{"compound": "hydroxylated monoclinic HfO2(-111) surface with 2.3 terminal and 2.3 bridging OH groups per nm²", "system": "HfCl4 adsorbed on a full inhibitor layer of butanethiol (bound by BuSH + OH* → C4H9S* + H2O; 3.8 per nm²), 1.31 nm² supercell", "method": "r2SCAN+rVV10", "remark": "it binds more strongly between the inhibitors", "shortest distance from the molecule's Cl to the surface's Hf [Å]": 2.86, "minimum interatomic distance between Hf of the adsorbed molecule and S of the inhibitor layer [Å]": 2.64, "z(Hf, precursor) − z(top heavy atom, undisturbed layer) [Å]": -2.3, "net molecular charge in the adsorbed state (Bader partitioning) [e]": -0.12}